r2SCAN+rVV10 run on β-Si3N4(10-10) surface with 4.5 NH2 groups and 4.5 NH groups per nm², etch step (*N)2SiF2 + HF(g) → (*N)SiF3 + *NH (HF breaking the Si-N back bond; once the site has reacted with 1 HF), supercell cross-section 1.32 nm² finished: final-state length of the newly formed Si–F bond = 1.66 Å, final-state length of the newly formed N–H bond = 1.01 Å
r2SCAN+rVV10 run on (111) face of silicon with all top-layer atoms singly terminated by OH, etch step (*Si)3Si(OH) + HF(g) → (*Si)2SiF(OH) + *SiH (HF breaking the Si-Si back bond), supercell cross-section 1.15 nm² finished: final-state length of the newly formed Si–F bond = 1.63 Å, final-state length of the newly formed Si–H bond = 1.49 Å
r2SCAN+rVV10 run on amorphous SiO2 with 2.1 OSiMe3 and 2.1 OH per nm², etch step (*O)3Si(OH) + HF(g) + NH3(g) → (*O)2SiF(OH) + *OH + NH3(g) (HF breaking the Si-O back bond, with NH3 as the proton's relay), at the Si that starts bonded to O at 1.60, O at 1.61, O at 1.62 and O at 1.65 Å, whose 1.61 Å bond breaks, 1.45 nm² cell (remark: one patch of a glass that a learned potential made; one site of one small amorphous model) finished: final-state length of the newly formed Si–F bond = 1.60 Å, final-state length of the newly formed O–H bond = 0.96 Å
r2SCAN+rVV10 run on amorphous Si2N2O surface with 1.7 NH2/nm², 3.4 OH/nm² and 3.4 NH/nm², etch step (*N)(*O)2Si(NH2) + HF(g) + H2O(g) → (*O)2SiF(NH2) + *NH + H2O(g) (HF breaking the Si-N back bond, with H2O as the proton's relay), Si site with initial bond lengths Si-O 1.63, 1.64 Å and Si-N 1.71, 1.72 Å, breaking the 1.72 Å bond, 1.18 nm² cell (remark: its edge-sharing tetrahedra may be unusually reactive; one patch of a glass that a learned potential made; one site of one small amorphous model; the surface is metastable, as it has a lower form) finished: final-state length of the newly formed Si–F bond = 1.61 Å, final-state length of the newly formed N–H bond = 1.01 Å
r2SCAN+rVV10 run on Si0.5Ge0.5(100) with Si–OH and Ge–H on every dimer, alternating between the two sides of the row, etch step (*GeH)(*Si)2Si(OH) + HF(g) + HF(g) → (*GeH)(*Si)2SiF + HF(g) + H2O(g) (HF replacing OH, with a second HF as the proton's relay), Si site with initial bond lengths Si–O 1.66 Å, Si–Si 2.35 and 2.36 Å, Si–Ge 2.47 Å, cleavage of the 1.66 Å bond, 1.22 nm² surface cell (remark: one random arrangement of the alloy) finished: final-state length of the newly formed Si–F bond = 1.62 Å